According to DFT-HSE06, Li3Zn4NbSe4S4 (P-4) has a calculated bandgap of 2.14 eV.
At the r2SCAN+rVV10 level, RbGaSe3 (R-3) shows a bulk modulus K of 13 GPa.